Computed values

At the r2SCAN+rVV10 level, tetragonal (P4mm) BaTiO3(001) sandwiched between IrO2-terminated SrIrO3(001) electrodes under short-circuit conditions (tFE = 17 cation layers, BaO-terminated, cubic perovskite SrIrO3 strained to the FE lattice, sharp interfaces, single domain) (remark: this method missed its lab check; a band edge is near the Fermi level in r2SCAN+rVV10, so carriers may spill into the film; includes any change in the interface's bonding) shows a ΔφBn on switching P from pointing toward the electrode to pointing away from it of 0.79 eV, a thick-film-scaled change in the interfacial barrier EC − EF on ferroelectric switching (P away from minus toward the electrode) of 1.57 eV and an effective electrode screening length (λ_eff) of 0.202 Å.